Relaxed structures from a DFT study of these cases:
- Zn on Ga's site with added H near the interface of Si3N4 on the polar faces of GaN
- Zn on Ga's site near the interface of Si3N4 on the polar faces of GaN

They can include metastable forms and reference structures, such as a clean host or a free molecule. Learned potentials proposed many of the starting structures, and made any amorphous part.

A periodic cell (Ga74H21N146Si50Zn, charge +1), relaxed in r2SCAN:
292
Lattice="11.4786 0 0 -0.4415 11.4701 0 -0.2932 -0.2245 23.9293" pbc="T T T"
H 7.236 10.312 0.017
N 10.159 1.232 0.441
N 0.03 6.632 0.54
N 9.181 4.405 0.683
N 6.988 1.968 0.791
N 3.837 2.717 0.838
N 0.758 3.569 0.836
N 6.128 4.982 0.76
N 2.167 8.861 0.82
N 10.536 9.639 0.771
N 4.299 11.095 0.781
N 1.683 0.445 0.88
N 3.051 5.777 0.896
N 8.3 7.357 0.918
N 5.26 8.082 0.882
N 7.414 10.408 1.005
Ga 8.733 2.502 1.258
Ga 10.126 7.845 1.348
Ga 9.228 10.972 1.319
Ga 0.38 1.695 1.372
Ga 5.693 3.176 1.416
Ga 10.943 4.878 1.423
Ga 4.767 6.27 1.416
Ga 1.767 7.045 1.373
Ga 0.833 10.171 1.383
Ga 6.53 0.276 1.454
Ga 3.39 0.908 1.468
Ga 2.573 4.069 1.474
Ga 7.846 5.564 1.46
Ga 3.917 9.341 1.493
Ga 6.996 8.618 1.553
N 0.355 1.744 3.336
N 8.792 2.507 3.265
N 10.965 4.833 3.336
N 1.694 7.092 3.343
N 10.106 7.85 3.301
N 0.814 10.131 3.348
N 9.219 10.941 3.29
N 6.53 0.202 3.398
N 3.47 0.952 3.406
N 5.653 3.263 3.368
N 2.569 4.009 3.407
N 7.872 5.551 3.374
N 4.809 6.318 3.376
N 3.908 9.368 3.406
N 6.998 8.615 3.451
Ga 1.678 0.453 4.001
Ga 10.085 1.237 3.995
Ga 7.012 1.998 3.97
Ga 3.902 2.738 4.036
Ga 0.798 3.514 4.006
Ga 9.207 4.271 3.987
Ga 6.102 5.033 4.024
Ga 3.023 5.813 3.996
Ga -0.056 6.605 4.016
Ga 8.348 7.339 4.014
Ga 2.122 8.868 4.022
Ga 10.527 9.65 3.981
Ga 7.454 10.428 4.007
Ga 5.229 8.089 4.059
Ga 4.344 11.159 4.062
N 10.094 1.231 5.946
N 7.008 1.991 5.933
N 9.216 4.279 5.932
N 3.023 5.808 5.949
N -0.06 6.582 5.95
N 8.339 7.347 5.943
N 10.53 9.65 5.928
N 7.449 10.416 5.947
N 1.687 0.462 5.957
N 3.901 2.747 5.979
N 0.812 3.512 5.954
N 6.113 5.037 5.96
N 5.225 8.098 5.987
N 2.13 8.877 5.96
N 4.34 11.164 5.999
Ga 6.562 0.209 6.604
Ga 3.442 0.967 6.63
Ga 0.378 1.731 6.63
Ga 8.767 2.496 6.592
Ga 5.676 3.248 6.597
Ga 2.576 4.028 6.606
Ga 10.981 4.795 6.594
Ga 7.887 5.561 6.566
Ga 4.785 6.306 6.604
Ga 1.709 7.092 6.597
Ga 10.102 7.877 6.606
Ga 7.007 8.629 6.576
Ga 3.891 9.372 6.616
Ga 0.807 10.152 6.643
Ga 9.214 10.913 6.621
N 8.76 2.513 8.54
N 5.669 3.244 8.547
N 11.002 4.786 8.545
N 7.876 5.568 8.501
N 1.723 7.093 8.537
N 10.1 7.853 8.518
N 7.001 8.631 8.517
N 9.175 10.952 8.542
N 6.538 0.201 8.561
N 3.452 0.984 8.582
N 0.393 1.73 8.6
N 2.582 4.026 8.564
N 4.791 6.294 8.55
N 3.906 9.356 8.553
N 0.878 10.167 8.574
Ga 9.209 4.31 9.123
Ga -0.059 6.616 9.13
Ga 8.352 7.366 9.111
Ga 5.247 8.09 9.138
Ga 10.085 1.217 9.189
Ga 7 1.98 9.182
Ga 3.902 2.758 9.214
Ga 0.835 3.512 9.239
Ga 6.133 5.024 9.152
Ga 3.015 5.811 9.197
Ga 2.131 8.875 9.217
Ga 7.459 10.407 9.174
Ga 4.317 11.146 9.167
Ga 1.707 0.432 9.281
Zn 10.549 9.686 9.301
N 8.355 7.388 11.037
N 10.072 1.254 11.136
N 9.204 4.347 11.053
N 6.151 4.995 11.109
N -0.055 6.646 11.059
N 5.255 8.053 11.081
N 4.285 11.1 11.111
N 6.999 1.963 11.157
N 3.906 2.769 11.183
N 0.836 3.536 11.244
N 3.013 5.81 11.154
N 2.15 8.843 11.187
N 7.444 10.399 11.151
N 1.737 0.444 11.285
N 10.569 9.768 11.431
Ga 10.965 4.879 11.64
Ga 6.494 0.15 11.7
Ga 8.783 2.567 11.692
Ga 7.884 5.635 11.699
Ga 4.809 6.259 11.695
Ga 10.103 7.926 11.721
Ga 7.011 8.599 11.696
Ga 3.935 9.287 11.738
Ga 3.511 0.971 11.846
Ga 5.686 3.228 11.764
Ga 1.676 7.065 11.804
Ga 0.354 1.717 11.853
Ga 2.607 4.058 11.906
Ga 9.149 11.001 11.86
Ga 0.919 10.114 12.012
H 0.207 1.546 13.396
N 6.105 -0.045 13.532
H 3.887 1.159 13.46
N 8.933 2.95 13.553
N 10.793 5.192 13.584
N 8.079 5.778 13.632
N 5.022 6.095 13.606
N 9.994 7.783 13.631
N 6.984 8.283 13.596
N 1.412 7.111 13.746
N 4.062 8.667 13.749
N 2.968 4.277 13.819
N 9.017 0 13.944
N 5.585 3.136 13.865
H -0.021 4.518 13.99
N 1.579 9.797 13.979
H 6.561 3.361 14.091
Si 9.149 4.566 14.079
H 4.268 9.61 14.119
Si 8.395 7.421 14.154
Si 5.499 7.616 14.196
Si -0.214 6.817 14.269
Si 4.595 4.636 14.365
Si 5.558 1.297 14.519
H 0.448 2.661 14.454
Si 2.393 8.328 14.483
H 9.319 10.966 14.474
Si 6.955 11.165 14.614
Si 8.816 1.705 14.706
N 0.546 3.398 15.161
N 7.224 1.364 15.258
Si 2.157 3.92 15.288
Si 0.891 10.58 15.26
N 1.513 0.793 15.501
N 10.667 10.629 15.685
N 9.2 4.332 15.751
N 4.64 0.448 15.892
N 10.082 1.832 15.912
N 3.342 2.746 15.856
N 5.697 7.637 15.91
N 8.471 7.857 15.861
N 6.582 10.165 15.927
N -0.382 6.782 16.022
N 4.724 4.819 16.096
Si 10.601 3.453 16.177
N 2.81 8.027 16.18
Si -0.119 0.794 16.275
Si 3.012 1.161 16.266
H 9.041 5.125 16.358
N 1.958 5.259 16.414
Si 7.038 8.582 16.445
Si 9.807 7.58 16.902
Si 4.383 7.917 16.909
N 1.289 10.022 16.907
Si 5.271 10.864 16.911
H 6.41 2.03 17.048
Si 4.546 3.331 16.983
Si 3.46 5.388 17.212
Si 0.494 5.748 17.164
Si -0.365 10.192 17.306
N 4.243 9.573 17.525
N 11.071 4.202 17.619
Si 2.507 9.157 17.611
N 5.685 2.327 17.71
H 6.815 6.036 17.838
N 2.585 1.346 17.917
N 10.306 8.906 17.948
N -0.145 0.312 18.005
N 9.402 6.43 18.096
N 4.075 6.689 18.11
N 6.852 0.108 18.172
N 3.499 3.987 18.195
N 7.083 8.757 18.158
H 1.978 0.629 18.291
N 0.607 6.738 18.601
H 8.744 2.13 18.65
Si 7.929 5.983 18.797
Si 2.672 2.716 18.938
Si 7.371 10.35 18.884
N 9.641 2.196 19.126
Si 10.061 3.875 19.057
Si 5.912 1.256 19.155
N 8.36 4.419 19.341
N 2.112 8.837 19.342
Si 10.36 0.676 19.422
Si 10.567 6.507 19.382
N 8.979 10.663 19.506
Si 10.11 9.289 19.65
Si 6.506 8.118 19.726
Si 4.285 6.269 19.835
N 4.979 -0.081 19.954
N 1.305 3.017 19.971
Si 1.61 7.258 19.952
N 3.823 2.284 20.11
N 10.939 4.968 20.079
N 5.431 4.891 20.164
N 2.571 5.848 20.275
N 7.502 6.852 20.252
N 9.901 7.764 20.328
N 4.898 7.915 20.281
N 6.642 9.746 20.323
N 6.402 2.465 20.36
Si 7.12 4.027 20.439
N 2.143 0.311 20.503
Si 1.136 4.644 20.617
N -0.026 9.879 20.602
Si 1.719 10.055 20.586
Si 3.776 0.727 20.795
Si 4.897 3.357 20.753
Si 4.783 9.726 20.812
N 10.987 0.926 21.137
Si 1.127 1.584 21.055
H -0.387 10.693 21.118
Si 8.694 7.364 21.479
H 0.171 8.226 21.528
N 0.708 7.358 21.565
N 3.136 9.871 21.68
Si 7.262 10.089 21.922
N 8.361 0.281 22.149
N 7.362 4.293 22.175
N 0.781 4.82 22.327
N 8.207 8.74 22.324
N 4.512 3.631 22.409
N 9.55 6.015 22.359
N 5.53 10.139 22.409
H 7.562 0.817 22.51
N 4.076 0.932 22.471
Si 9.8 1.253 22.503
N 1.669 2.282 22.545
N 10.121 3.029 22.516
H 5.489 6.112 22.556
Si -0.162 6.231 22.655
Si 8.967 4.389 22.84
Si 5.786 4.717 22.942
Si 3.43 2.398 23.048
Si 0.373 3.342 23.044
Si 4.053 10.822 22.963
H 1.933 8.631 23.727
H 10.165 9.396 23.68
H 7.95 7.287 23.837
H 5.006 7.913 23.792

A periodic cell (Ga74H21N146Si50Zn, charge -1), relaxed in r2SCAN:
292
Lattice="11.4786 0 0 -0.4415 11.4701 0 -0.2932 -0.2245 23.9293" pbc="T T T"
H 7.246 10.307 0.018
N 10.162 1.231 0.442
N 0.034 6.629 0.542
N 9.184 4.404 0.684
N 1.688 0.432 0.829
N 6.993 1.966 0.788
N 3.84 2.714 0.838
N 0.764 3.567 0.835
N 6.133 4.98 0.763
N 2.169 8.857 0.826
N 10.54 9.636 0.777
N 4.303 11.091 0.78
N 3.06 5.776 0.853
N 8.305 7.356 0.922
N 5.265 8.078 0.887
N 7.419 10.406 1.006
Ga 8.737 2.499 1.256
Ga 9.235 10.972 1.32
Ga 6.53 0.276 1.45
Ga 0.406 1.678 1.36
Ga 5.694 3.17 1.412
Ga 10.951 4.874 1.421
Ga 4.752 6.262 1.416
Ga 1.788 7.029 1.365
Ga 10.136 7.842 1.35
Ga 0.843 10.184 1.387
Ga 3.371 0.901 1.457
Ga 2.585 4.089 1.467
Ga 7.847 5.562 1.461
Ga 3.918 9.338 1.492
Ga 6.999 8.616 1.554
N 0.358 1.743 3.33
N 8.796 2.507 3.266
N 10.968 4.832 3.336
N 1.696 7.09 3.343
N 10.108 7.849 3.304
N 9.222 10.94 3.292
N 6.533 0.2 3.397
N 3.475 0.95 3.401
N 5.656 3.261 3.367
N 2.572 4.005 3.405
N 7.876 5.55 3.376
N 4.816 6.318 3.381
N 3.912 9.366 3.407
N 0.817 10.125 3.353
N 7.002 8.614 3.453
Ga 1.682 0.451 3.994
Ga 10.094 1.239 3.994
Ga 7.014 1.997 3.967
Ga 3.902 2.735 4.032
Ga 0.804 3.51 4.002
Ga 9.212 4.27 3.987
Ga 6.104 5.032 4.024
Ga 3.025 5.81 3.99
Ga -0.049 6.604 4.016
Ga 8.352 7.338 4.016
Ga 2.122 8.863 4.023
Ga 10.534 9.649 3.986
Ga 7.457 10.428 4.008
Ga 5.231 8.086 4.06
Ga 4.344 11.159 4.06
N 10.095 1.231 5.945
N 7.009 1.989 5.932
N 9.217 4.279 5.932
N 3.024 5.807 5.948
N 8.34 7.346 5.945
N 10.53 9.65 5.931
N 7.451 10.415 5.947
N 1.689 0.463 5.953
N 3.904 2.746 5.977
N 0.811 3.512 5.952
N 6.116 5.035 5.96
N -0.06 6.581 5.95
N 5.228 8.098 5.989
N 2.134 8.875 5.961
N 4.342 11.162 5.998
Ga 6.562 0.207 6.606
Ga 3.443 0.967 6.629
Ga 0.38 1.73 6.629
Ga 8.768 2.495 6.593
Ga 5.676 3.246 6.598
Ga 2.578 4.026 6.605
Ga 10.983 4.794 6.597
Ga 7.887 5.561 6.57
Ga 4.786 6.304 6.605
Ga 1.711 7.091 6.598
Ga 10.104 7.878 6.613
Ga 7.009 8.628 6.581
Ga 3.893 9.371 6.619
Ga 0.811 10.154 6.643
Ga 9.216 10.914 6.627
N 8.758 2.514 8.54
N 5.669 3.243 8.546
N 11 4.784 8.545
N 7.873 5.567 8.503
N 4.79 6.293 8.549
N 1.72 7.092 8.537
N 10.099 7.848 8.521
N 7.002 8.63 8.52
N 9.172 10.955 8.543
N 6.537 0.201 8.562
N 3.452 0.983 8.58
N 0.392 1.73 8.598
N 2.581 4.025 8.56
N 3.906 9.355 8.555
N 0.88 10.168 8.57
Ga 9.208 4.311 9.127
Ga -0.063 6.615 9.135
Ga 8.355 7.363 9.118
Ga 5.246 8.088 9.142
Ga 10.083 1.216 9.189
Ga 6.998 1.98 9.185
Ga 3.901 2.757 9.217
Ga 0.834 3.511 9.24
Ga 6.132 5.022 9.157
Ga 3.011 5.81 9.2
Ga 2.126 8.876 9.219
Ga 7.461 10.407 9.18
Ga 4.315 11.145 9.172
Ga 1.706 0.429 9.28
Zn 10.549 9.685 9.303
N 8.354 7.386 11.041
N 10.068 1.253 11.135
N 9.201 4.347 11.055
N 6.146 4.994 11.109
N 3.008 5.81 11.148
N -0.058 6.646 11.062
N 5.252 8.053 11.081
N 4.283 11.1 11.114
N 6.996 1.965 11.158
N 3.902 2.769 11.176
N 0.831 3.535 11.24
N 2.147 8.843 11.187
N 7.439 10.4 11.156
N 1.733 0.442 11.28
N 10.568 9.767 11.43
Ga 10.964 4.88 11.647
Ga 6.488 0.153 11.71
Ga 8.781 2.566 11.695
Ga 7.879 5.634 11.712
Ga 4.801 6.259 11.703
Ga 10.103 7.93 11.736
Ga 7.01 8.596 11.702
Ga 3.932 9.287 11.745
Ga 0.353 1.716 11.849
Ga 5.677 3.228 11.772
Ga 1.674 7.064 11.813
Ga 3.503 0.973 11.852
Ga 2.603 4.061 11.92
Ga 9.151 10.997 11.861
Ga 0.916 10.114 12.018
H 0.206 1.54 13.391
N 6.099 -0.028 13.541
H 3.854 1.152 13.455
N 8.941 2.946 13.554
N 10.796 5.191 13.587
N 8.075 5.767 13.636
N 5.009 6.1 13.603
N 9.996 7.798 13.643
N 6.986 8.276 13.598
N 1.404 7.124 13.746
N 4.063 8.673 13.749
N 2.949 4.268 13.801
N 5.577 3.139 13.859
N 9.012 0.002 13.95
H -0.014 4.523 13.996
N 1.59 9.816 13.979
H 6.548 3.379 14.092
Si 9.149 4.567 14.078
Si 8.402 7.409 14.149
H 4.268 9.614 14.122
Si 5.498 7.606 14.193
Si 4.557 4.643 14.35
Si -0.217 6.827 14.266
Si 5.557 1.31 14.541
H 0.442 2.654 14.451
Si 2.388 8.332 14.484
H 9.313 10.966 14.48
Si 6.949 11.174 14.621
Si 8.816 1.708 14.713
N 0.55 3.386 15.16
N 7.226 1.373 15.271
Si 2.173 3.895 15.266
Si 0.898 10.588 15.26
N 1.513 0.798 15.511
N 9.203 4.326 15.749
N 10.671 10.631 15.685
N 3.364 2.724 15.85
N 4.641 0.437 15.903
N 10.083 1.829 15.917
N 5.694 7.638 15.909
N 8.467 7.849 15.862
N 6.585 10.166 15.93
N -0.384 6.779 16.022
N 4.709 4.82 16.086
Si 10.608 3.451 16.173
N 2.804 8.031 16.179
Si -0.114 0.796 16.278
Si 3.014 1.163 16.282
H 9.05 5.12 16.356
N 1.953 5.242 16.402
Si 7.037 8.58 16.44
Si 9.807 7.577 16.898
Si 4.377 7.916 16.904
N 1.292 10.026 16.91
Si 5.265 10.854 16.914
H 6.408 2.034 17.047
Si 4.537 3.327 16.976
Si 3.451 5.381 17.201
Si 0.501 5.742 17.155
Si -0.362 10.191 17.305
N 4.251 9.565 17.54
N 11.07 4.198 17.616
Si 2.513 9.156 17.605
N 5.694 2.344 17.714
H 6.812 6.037 17.838
N 2.59 1.341 17.932
N 10.306 8.906 17.946
N -0.149 0.31 18.007
N 9.398 6.428 18.093
N 4.068 6.684 18.104
N 6.857 0.11 18.173
N 3.5 3.99 18.199
N 7.087 8.757 18.155
H 2.037 0.604 18.341
H 8.749 2.127 18.638
N 0.608 6.735 18.595
Si 7.928 5.983 18.795
Si 2.67 2.722 18.936
Si 7.372 10.35 18.881
Si 5.918 1.264 19.146
N 9.638 2.195 19.128
Si 10.061 3.876 19.052
N 8.354 4.417 19.336
N 2.11 8.838 19.343
Si 10.361 0.676 19.422
Si 10.568 6.502 19.375
N 8.979 10.661 19.509
Si 10.112 9.286 19.647
Si 6.503 8.116 19.72
Si 4.278 6.266 19.826
Si 1.607 7.257 19.946
N 4.977 -0.071 19.952
N 1.294 3.018 19.963
N 3.805 2.296 20.128
N 10.925 4.966 20.079
N 5.43 4.893 20.168
N 7.499 6.852 20.249
N 2.567 5.849 20.276
N 9.902 7.761 20.322
N 4.896 7.914 20.276
N 6.639 9.746 20.319
N 6.398 2.465 20.366
Si 7.115 4.028 20.437
N 2.142 0.31 20.512
Si 1.122 4.643 20.613
N -0.027 9.88 20.602
Si 1.719 10.055 20.587
Si 3.776 0.734 20.797
Si 4.895 3.36 20.756
Si 4.782 9.73 20.805
N 10.989 0.928 21.138
Si 1.13 1.59 21.056
H -0.386 10.695 21.116
Si 8.695 7.364 21.472
H 0.167 8.225 21.525
N 0.707 7.36 21.567
N 3.139 9.87 21.679
Si 7.261 10.089 21.918
N 8.364 0.279 22.149
N 7.365 4.293 22.174
N 0.774 4.823 22.322
N 8.206 8.74 22.319
N 4.519 3.631 22.414
N 9.547 6.02 22.364
N 5.531 10.142 22.405
H 7.566 0.814 22.516
N 4.079 0.934 22.473
Si 9.804 1.253 22.505
N 1.677 2.297 22.536
N 10.122 3.029 22.519
H 5.499 6.113 22.561
Si -0.161 6.232 22.654
Si 8.97 4.39 22.839
Si 5.789 4.716 22.945
Si 3.43 2.401 23.048
Si 0.382 3.347 23.045
Si 4.052 10.823 22.962
H 1.934 8.631 23.733
H 10.175 9.397 23.686
H 7.958 7.283 23.841
H 5.007 7.906 23.797

A periodic cell (Ga74H21N146Si50Zn, net moment 1 μB), relaxed in r2SCAN:
292
Lattice="11.4786 0 0 -0.4415 11.4701 0 -0.2932 -0.2245 23.9293" pbc="T T T"
H 7.24 10.309 0.017
N 10.161 1.233 0.44
N 0.033 6.632 0.541
N 9.182 4.406 0.684
N 6.991 1.968 0.784
N 3.839 2.717 0.838
N 0.761 3.57 0.835
N 6.131 4.982 0.762
N 2.169 8.86 0.821
N 10.538 9.638 0.772
N 4.301 11.095 0.779
N 1.685 0.441 0.872
N 3.056 5.778 0.875
N 8.302 7.357 0.92
N 5.263 8.081 0.884
N 7.416 10.408 1.005
Ga 8.732 2.502 1.257
Ga 10.131 7.844 1.349
Ga 9.231 10.973 1.319
Ga 0.387 1.694 1.369
Ga 5.696 3.173 1.415
Ga 10.947 4.878 1.423
Ga 4.76 6.267 1.418
Ga 1.778 7.037 1.369
Ga 0.837 10.172 1.385
Ga 6.532 0.278 1.452
Ga 3.388 0.908 1.466
Ga 2.58 4.081 1.471
Ga 7.846 5.564 1.462
Ga 3.918 9.341 1.493
Ga 6.998 8.618 1.555
N 0.356 1.745 3.332
N 8.795 2.508 3.265
N 10.967 4.834 3.336
N 1.695 7.092 3.342
N 10.107 7.85 3.302
N 0.816 10.128 3.348
N 9.221 10.941 3.29
N 6.532 0.201 3.397
N 3.473 0.951 3.404
N 5.654 3.263 3.368
N 2.57 4.007 3.406
N 7.874 5.551 3.375
N 4.813 6.319 3.379
N 3.91 9.367 3.406
N 7 8.615 3.452
Ga 1.68 0.453 3.998
Ga 10.089 1.238 3.995
Ga 7.013 1.998 3.969
Ga 3.902 2.738 4.035
Ga 0.801 3.513 4.005
Ga 9.21 4.271 3.988
Ga 6.103 5.033 4.025
Ga 3.024 5.812 3.993
Ga -0.052 6.605 4.016
Ga 8.351 7.339 4.016
Ga 2.123 8.866 4.024
Ga 10.53 9.65 3.984
Ga 7.456 10.429 4.008
Ga 5.231 8.088 4.061
Ga 4.346 11.158 4.062
N 10.095 1.231 5.945
N 7.008 1.99 5.933
N 9.216 4.279 5.933
N 3.023 5.807 5.949
N -0.06 6.581 5.95
N 8.339 7.346 5.944
N 10.531 9.65 5.929
N 7.45 10.415 5.947
N 1.688 0.462 5.953
N 3.903 2.746 5.979
N 0.811 3.512 5.954
N 6.114 5.035 5.961
N 5.227 8.097 5.989
N 2.132 8.875 5.96
N 4.34 11.162 5.999
Ga 6.562 0.207 6.605
Ga 3.442 0.966 6.629
Ga 0.378 1.73 6.629
Ga 8.767 2.495 6.592
Ga 5.675 3.246 6.598
Ga 2.576 4.026 6.606
Ga 10.981 4.795 6.596
Ga 7.886 5.561 6.569
Ga 4.785 6.304 6.605
Ga 1.709 7.091 6.598
Ga 10.103 7.878 6.611
Ga 7.009 8.628 6.579
Ga 3.892 9.371 6.618
Ga 0.809 10.153 6.643
Ga 9.215 10.914 6.624
N 8.758 2.512 8.54
N 5.668 3.242 8.548
N 11 4.783 8.546
N 7.872 5.566 8.503
N 1.72 7.09 8.539
N 10.098 7.847 8.52
N 7.001 8.628 8.519
N 9.173 10.954 8.542
N 6.536 0.199 8.562
N 3.451 0.982 8.582
N 0.392 1.728 8.598
N 2.58 4.024 8.564
N 4.789 6.291 8.552
N 3.905 9.353 8.555
N 0.879 10.167 8.571
Ga 9.206 4.309 9.124
Ga -0.065 6.614 9.132
Ga 8.354 7.362 9.115
Ga 5.246 8.088 9.139
Ga 10.082 1.215 9.187
Ga 6.999 1.978 9.182
Ga 3.901 2.755 9.212
Ga 0.831 3.51 9.236
Ga 6.132 5.022 9.154
Ga 3.011 5.808 9.197
Ga 2.126 8.874 9.216
Ga 7.461 10.406 9.175
Ga 4.315 11.144 9.168
Ga 1.704 0.429 9.278
Zn 10.547 9.683 9.298
N 8.353 7.384 11.04
N 10.069 1.251 11.135
N 9.2 4.344 11.054
N 6.147 4.992 11.111
N -0.058 6.644 11.061
N 5.252 8.05 11.082
N 4.284 11.097 11.112
N 6.997 1.962 11.158
N 3.904 2.765 11.181
N 0.831 3.534 11.243
N 3.009 5.806 11.156
N 2.147 8.84 11.186
N 7.441 10.397 11.153
N 1.733 0.441 11.283
N 10.567 9.764 11.429
Ga 10.96 4.878 11.642
Ga 6.491 0.148 11.703
Ga 8.781 2.564 11.693
Ga 7.882 5.633 11.706
Ga 4.805 6.258 11.697
Ga 10.101 7.928 11.73
Ga 7.01 8.595 11.697
Ga 3.931 9.284 11.739
Ga 3.505 0.965 11.849
Ga 0.352 1.713 11.85
Ga 5.682 3.225 11.763
Ga 1.671 7.063 11.807
Ga 2.604 4.052 11.897
Ga 9.152 10.994 11.855
Ga 0.913 10.11 12.01
H 0.206 1.554 13.394
N 6.107 -0.041 13.536
H 3.868 1.151 13.453
N 8.932 2.946 13.554
N 10.787 5.189 13.585
N 8.067 5.768 13.636
N 5.005 6.098 13.607
N 9.994 7.792 13.64
N 6.983 8.276 13.596
N 1.411 7.103 13.749
N 4.06 8.667 13.75
N 2.969 4.264 13.82
N 9.018 -0.002 13.947
N 5.584 3.135 13.869
H -0.026 4.518 13.991
N 1.58 9.796 13.979
H 6.561 3.365 14.087
Si 9.141 4.565 14.079
H 4.263 9.61 14.12
Si 8.399 7.41 14.151
Si 5.497 7.614 14.196
Si -0.222 6.82 14.267
Si 4.598 4.639 14.369
Si 5.573 1.298 14.531
H 0.447 2.664 14.451
Si 2.39 8.325 14.488
H 9.321 10.963 14.474
Si 6.958 11.164 14.616
Si 8.82 1.703 14.708
N 0.545 3.399 15.161
N 7.23 1.364 15.266
Si 2.151 3.923 15.296
Si 0.895 10.581 15.259
N 1.516 0.795 15.499
N 10.67 10.632 15.685
N 9.196 4.328 15.751
N 4.642 0.454 15.892
N 10.086 1.832 15.912
N 3.34 2.752 15.855
N 5.694 7.637 15.91
N 8.467 7.851 15.862
N 6.583 10.165 15.929
N -0.385 6.78 16.022
N 4.725 4.822 16.097
Si 10.6 3.455 16.177
N 2.806 8.028 16.182
Si -0.114 0.795 16.275
Si 3.015 1.164 16.264
H 9.041 5.123 16.356
N 1.956 5.261 16.412
Si 7.038 8.58 16.443
Si 9.805 7.579 16.9
Si 4.379 7.924 16.907
N 1.291 10.027 16.908
Si 5.269 10.861 16.912
H 6.412 2.035 17.047
Si 4.55 3.335 16.985
Si 3.458 5.392 17.211
Si 0.494 5.751 17.163
Si -0.362 10.193 17.305
N 4.247 9.574 17.531
N 11.072 4.202 17.617
Si 2.511 9.159 17.608
N 5.694 2.34 17.712
H 6.814 6.038 17.839
N 2.591 1.351 17.916
N 10.305 8.909 17.946
N -0.144 0.314 18.005
N 9.4 6.43 18.095
N 4.076 6.691 18.109
N 6.855 0.112 18.171
N 3.498 3.988 18.192
N 7.085 8.758 18.157
H 2.003 0.624 18.297
H 8.746 2.131 18.645
N 0.606 6.74 18.598
Si 7.929 5.985 18.797
Si 2.67 2.72 18.938
Si 7.372 10.352 18.881
N 9.641 2.198 19.125
Si 10.061 3.879 19.055
Si 5.918 1.262 19.152
N 8.356 4.419 19.338
N 2.112 8.84 19.341
Si 10.361 0.678 19.421
Si 10.567 6.505 19.38
N 8.979 10.665 19.505
Si 10.111 9.289 19.648
Si 6.505 8.119 19.724
Si 4.283 6.272 19.834
Si 1.608 7.26 19.948
N 4.979 -0.073 19.952
N 1.3 3.02 19.967
N 3.815 2.292 20.118
N 10.93 4.968 20.08
N 5.428 4.893 20.164
N 2.57 5.85 20.273
N 7.5 6.853 20.251
N 9.902 7.765 20.325
N 4.898 7.917 20.28
N 6.641 9.749 20.32
N 6.401 2.467 20.365
Si 7.118 4.029 20.439
N 2.143 0.314 20.502
Si 1.126 4.646 20.615
N -0.025 9.882 20.6
Si 1.72 10.058 20.583
Si 3.776 0.732 20.795
Si 4.897 3.36 20.756
Si 4.783 9.732 20.807
N 10.988 0.929 21.136
Si 1.128 1.588 21.055
H -0.386 10.696 21.115
Si 8.695 7.366 21.476
H 0.17 8.226 21.526
N 0.709 7.36 21.566
N 3.138 9.875 21.678
Si 7.262 10.091 21.919
N 8.362 0.283 22.148
N 7.363 4.296 22.174
N 0.779 4.823 22.325
N 8.207 8.743 22.32
N 4.514 3.633 22.412
N 9.549 6.02 22.363
N 5.531 10.144 22.406
H 7.565 0.817 22.516
N 4.076 0.935 22.471
Si 9.802 1.256 22.503
N 1.671 2.287 22.542
N 10.121 3.031 22.518
H 5.493 6.114 22.559
Si -0.161 6.233 22.654
Si 8.969 4.392 22.84
Si 5.787 4.718 22.945
Si 3.43 2.401 23.048
Si 0.377 3.346 23.044
Si 4.054 10.825 22.962
H 1.935 8.631 23.728
H 10.168 9.396 23.681
H 7.954 7.285 23.839
H 5.008 7.91 23.794
